Computed values

crystal; symmetry; case; method; calculated energy gap [eV]; experiment
AlBNP; P3m1; -; DD-PBE0; 2.11; -
strontium hafnate; Imma; -; r²SCAN0; 6.82; SrHfO3 (cubic perovskite, Pm-3m): band gap = 6.1 eV
lithium stannate; Cmmm; uniaxial strain ∥ [100]: +1.2%; DSH; 5.82; -
InGaS2; Cm; on the lattice of InGaSe2; HSE06+D3(BJ); 2.07; -
HfPt2Zr3; P4mm; -; HISS; 0.00; -
AlGa; R-3m; with the lattice vectors of MgGa; HSE; 0.00; -
Ta3MoSi2C2; P3m1; -; HSE; 0.00; -
NiAs-type MgSe; P63/mmc; -; DD-RSH-CAM; 3.56; MgSe (zinc blende, F-43m): band gap = 4.05 eV (300 K)
As2Ca2CsRb; P4mm; with the lattice vectors of CsRbCa2P2; DFT-LDA; 1.24; -
BrPZn2; I-42d; uniaxial strain ∥ [001]: -1%; HSE; 2.85; -
CaHg4S3Te2; R3m; -; HSE; 0.00; -
AgCa2IO6; R3; uniaxial strain ∥ [1-100]: +1.5%; evGW0@r²SCAN; 3.74; -
AlCsH6LiRb; P3m1; -; TASK; 5.22; -
MgSTe4Zn4; I-4; -; HSE; 2.39; -
hcp indium; -; -; DFT-LDA; 0.00; In (I4/mmm): band gap = 0 eV (a metal, no gap)
As2Cd2Ra; P-3m1; -; HSE; 0.65; -